HSE06 on r2SCAN geometries predicts that an O atom (bonded to 1 In, 1 Ga and 2 Zn; 2.65 Å from the defect) at an O vacancy (charge 0; the missing O was bonded to 1 Ga and 2 Zn; nearest metals Ga at 1.5 Å, Zn at 1.7 Å, Zn at 1.9 Å, Ga at 2.7 Å and Ga at 2.7 Å) in amorphous InGaZnO4 (cooled at 270 K/ps) (remark: such values missed their lab check; a learned potential made the glass; includes a lasting rearrangement of the glass) has a quadrupole coupling C_Q of ¹⁷O of -2.34 MHz.

ωB97X-D3(BJ) predicts that gaseous LaCl3(OH2)⁻ (doublet, anion of: aquatrichlorolanthanum) has a largest Cl-La-O angle of 175 degrees.

RPBE predicts that Ge$_\text{Ni}$ in orthorhombic dinickel silicide (Ni$_{2}$Si) (No. 62) (Ni (4c), 1NN: Si, 2.29 Å) (remark: not checked against measurements) has a formation energy relative to that of Ge's most stable site (extreme Ni-rich limit, where a native defect costs no energy) of 3.22 eV, a formation energy relative to that of Ge's most stable site (extreme Si-rich limit, where a native defect costs no energy) of 0.16 eV and a formation energy relative to that of Ge's most stable site (chemical potentials midway between their two extremes) of 1.69 eV.

r2SCAN meta-GGA gives the N_O defect in a-In-Ga-Zn-O with a cation ratio of In:Ga:Zn = 3:1:2 (charge +1, as N bonded to an O, with O bonded to Zn at 2.12 Å, Zn at 2.19 Å, In at 2.23 Å, and N bonded to Ga at 2.00 Å, In at 2.12 Å, In at 2.28 Å) (remark: a learned potential made the glass) a O-N bond length of 1.518 Å, a highest harmonic wavenumber of the defect's atoms, with the host held of 780 cm-1, a Bader charge of that O of -0.88 e and a Bader charge of that N of -0.91 e.